Computed values

| Crystal | Case | Method | Remark | q_F (IAO, ground state) [e] |
|---|---|---|---|---|
| Si4O5N2 on (001) silicon | added F atom (bonded to 1 N at 1.43 Å; 5.4 Å into the amorphous Si4O5N2 from the interface) at an N dangling bond (backed by two Si) with added F (charge 0; 5.0 Å into the amorphous Si4O5N2 from the interface) in a stack | HSE | one small model of the interface | -0.23 |
| bilayer of a-SiO2 on top of a-InGaZnO4 | added F atom (bonded to 1 Si at 1.57 Å; 5.7 Å into the amorphous SiO2 from the interface) at an O vacancy with added F (charge +1; 5.7 Å into the amorphous SiO2 from the interface) in a stack | HSE | one small model of the interface | -0.53 |
| bilayer of a-HfO2 on top of a-Al2O3 | added F atom (bonded to 1 Al at 1.91 Å and 1 Hf at 2.12 Å with an angle of 139°; 0.1 Å into the amorphous Al2O3 from the interface) at an O vacancy with added F (charge +1; 0.1 Å into the amorphous Al2O3 from the interface) in a stack | HSE | one small model of the interface; includes a wider rearrangement of the stack; atoms move off their sites | -0.49 |